Q: What does DFT (r2SCAN) give for Pt$_{2}$K$_{4}$SeS$_{3}$ (C2)?
A: The electron band mass is 0.66 m₀.

Task: estimate the DFT (PBEsol) result for ScLu$_{2}$Li$_{3}$Te$_{6}$ (P-31m).
Answer: electron band mass 0.45 m₀

Q: What does DFT (r2SCAN) give for BaGeS$_{2}$ (Pm)?
A: The electron band mass is 0.65 m₀.

Task: estimate the DFT (PBEsol) result for Pt$_{3}$Zr$_{3}$GeSi$_{2}$ (Imm2) (remark: doubtful).
Answer: electron band mass 1.13 m₀

Task: estimate the r2SCAN+D3(BJ) result for MgVI3Br (C2/m) (remark: doubtful).
Answer: electron band mass 1.29 m₀

Q: What does MS1 give for defect chalcopyrite Ga$_{2}$MgSe$_{4}$?
A: The electron band mass is 0.22 m₀.

Q: What does mTASK give for Hf$_{2}$CaSrO$_{6}$ (Imm2)?
A: The electron band mass is 0.71 m₀.

Q: What does LMBJ give for B$_{4}$P$_{2}$AsSb (Pmm2)?
A: The electron band mass is 0.33 m₀.

Q: What does DFT (PBEsol) give for LiSiNO (R3m)?
A: The electron band mass is 0.48 m₀.

Q: What does r2SCAN+D3(BJ) give for SnSrSeO$_{6}$ (P312)?
A: The electron band mass is 0.49 m₀.

Task: estimate the DFT (r2SCAN) result for Al$_{3}$Ga$_{2}$Y$_{2}$As$_{7}$ (R3m).
Answer: electron band mass 0.12 m₀

Task: estimate the r2SCAN+rVV10 result for InGa2AlSb4 (Cm).
Answer: electron band mass 0.04 m₀